With r2SCAN meta-GGA, we obtain for hexagonal MgPtSi (P-62m) a volume of 16 Å³/atom. Calculations on hexagonal Ta3IrAl2(22-41) (P6/mmm) with r2SCAN meta-GGA yield a surface energy of 2.5 J/m2. With HSE06 hybrid DFT, we obtain for Ti3O3(AsO4)2 (C2/c) a volume of 18 Å³/atom. Calculations on cubic Th6Zr21C26 (Fm-3m) with DFT (PBEsol) yield a density of 8.07 g/cm³, an energy above competing phases of 99 meV/atom and a states at Fermi level of 0.26 per eV per atom. With DFT (PBEsol), we obtain for Pt4Si7 (Fd-3m) a mean surface energy of the equilibrium shape of 1.09 J/m², a flatness of the equilibrium shape of 1, an elongation of the equilibrium shape of 1 and a formation energy of a 5 nm particle of -0.368 eV per atom. With r2SCAN meta-GGA, we obtain for tetragonal RbK2Tl2In2I7 (I4/mmm) an electronic permittivity by r2SCAN of 4.35. Calculations on cubic Lu2Sc6N7 (Fm-3m) with r2SCAN meta-GGA yield a volume of 13 Å³/atom. Calculations on monoclinic W3SeS5 (Cm) with HSE06+D3 yield a net magnetic moment of 0.0 μB/atom.